Computed values

Calculations on a (101̄0)-oriented Mn₆Ge₂P surface (P6̄2m) (21.9 Å thick film) with MACE-MPA-0 (machine-learned potential) yield a surface energy of 1.63 J/m2.
With PBEsol, we obtain for a (100)-oriented InGa₄P₂As₃ surface (I4̄m2) (6.0 Å thick film) a surface energy of 0.77 J/m2.
Calculations on a (112̄0)-oriented MoAs surface (P6̄m2) (5.0 Å thick film) with PBEsol yield a surface energy of 1.75 J/m2.
With r2SCAN, we obtain for a (110)-oriented Mg₃PdIn surface (C2/m) (8.3 Å thick film) a surface energy of 0.89 J/m2.
Calculations on a (112̄0)-oriented FeCoNi₂ surface (P3̄m1) (7.4 Å thick film) with PBEsol yield a surface energy of 2.78 J/m2.
With HSE06, we obtain for a (101̄0)-oriented La₃Pd₆Zn₂Al surface (P3̄m1) (4.9 Å thick film) (remark: doubtful: it includes the strain energy of another functional's geometry) a surface energy of 1.01 J/m2.
With r2SCAN, we obtain for the (100) surface of CoMnS3 (P21/m) (17.0 Å film) (remark: doubtful) a surface energy of 0.63 J/m2.
With r2SCAN+SOC, we obtain for the (001) surface of Pt6Cu5Sb (Immm) (17.8 Å film) (remark: doubtful: it includes the strain energy of another functional's geometry) a surface energy of 2.08 J/m2.
Calculations on a (001)-oriented Y₃Cu₄Si₂ surface (C2/m) (7.7 Å thick film) with r2SCAN+SOC yield a surface energy of 1.23 J/m2.
With PBEsol, we obtain for a (010)-oriented CoPTe surface (P2₁/c) (11.5 Å thick film) a surface energy of 1.22 J/m2.
With PET-OMat-S (machine-learned potential), we obtain for a (100)-oriented Nb₂Al₃ surface (C2/m) (6.9 Å thick film) a surface energy of 1.67 J/m2.
Calculations on a (112̄0)-oriented ScInAl surface (P6̄m2) (11.6 Å thick film) with r2SCAN yield a surface energy of 0.95 J/m2.
With r2SCAN+SOC, we obtain for a (110)-oriented HfTi₂C₃ surface (I4/mmm) (13.3 Å thick film) (remark: doubtful: it includes the strain energy of another functional's geometry) a surface energy of 1.70 J/m2.
With HSE12, we obtain for the (10-10) surface of Li2IrSi3 (P63/mmc) (8.6 Å film) (remark: doubtful: it includes the strain energy of another functional's geometry) a surface energy of 1.04 J/m2.
With HISS, we obtain for a (010)-oriented TiBi₂ surface (Fddd) (5.1 Å thick film) (remark: doubtful: it includes the strain energy of another functional's geometry) a surface energy of 0.76 J/m2.
Calculations on a (100)-oriented Mn₃Fe surface (I4/mmm) (3.5 Å thick film) with PBEsol (remark: doubtful) yield a surface energy of 3.37 J/m2.
With r2SCAN, we obtain for a (100)-oriented SrAuCuGe₂ surface (I4̄m2) (4.3 Å thick film) a surface energy of 0.89 J/m2.
Calculations on the (001) surface of MgPd2 (Pnma) (16.2 Å film) with HSE06 (remark: doubtful: it includes the strain energy of another functional's geometry) yield a surface energy of 1.44 J/m2.
With r2SCAN, we obtain for a (112̄0)-oriented NbAuAl surface (P6̄m2) (8.7 Å thick film) a surface energy of 1.73 J/m2.
With HISS, we obtain for a (010)-oriented IrPTe surface (Pca2₁) (12.1 Å thick film) (remark: doubtful: it includes the strain energy of another functional's geometry) a surface energy of 0.99 J/m2.
With r2SCAN, we obtain for a (100)-oriented Mn₂AlSi surface (I4/mmm) (5.6 Å thick film) a surface energy of 1.48 J/m2.
Calculations on a (001)-oriented ZnInGa surface (C2/m) (11.9 Å thick film) with PBEsol yield a surface energy of 0.80 J/m2.
With PBEsol, we obtain for a (010)-oriented CaMnF₆ surface (C2/m) (5.7 Å thick film) a surface energy of 0.47 J/m2.
With r2SCAN, we obtain for a (110)-oriented Mn₂CoZn surface (P4mm) (4.0 Å thick film) (remark: doubtful: it includes the strain energy of another functional's geometry) a surface energy of 1.32 J/m2.
With r2SCAN, we obtain for a (110)-oriented Ta₅Nb₃ surface (P4/mmm) (4.6 Å thick film) a surface energy of 2.42 J/m2.
Calculations on a (112̄0)-oriented 2H-YCuO₂ surface (P6₃/mmc) (7.0 Å thick film) with r2SCAN+D3(BJ) (remark: doubtful: it includes the strain energy of another functional's geometry) yield a surface energy of 1.25 J/m2.
With PET-OMAD-S (machine-learned potential), we obtain for a (112̄0)-oriented Ga₂NAs surface (R3m) (3.6 Å thick film) a surface energy of 0.27 J/m2.
With HSE06, we obtain for the (110) surface of ScPd6Ga2 (C2/m) (7.7 Å film) (remark: doubtful: it includes the strain energy of another functional's geometry) a surface energy of 1.37 J/m2.
Calculations on a (100)-oriented Pd₃AuIn surface (Cmcm) (4.6 Å thick film) with HSE06 (remark: doubtful: it includes the strain energy of another functional's geometry) yield a surface energy of 1.19 J/m2.
With r2SCAN, we obtain for the (010) surface of Rb2H2Te (C2/c) (11.8 Å film) a surface energy of 0.20 J/m2.
With MACE-MPA-0 (machine-learned potential), we obtain for a (101)-oriented V₄SiSb₂ surface (I4/mcm) (6.3 Å thick film) a surface energy of 1.45 J/m2.
With PBEsol, we obtain for a (010)-oriented Cd₅S₂SeTe₂ surface (Cm) (8.7 Å thick film) a surface energy of 0.30 J/m2.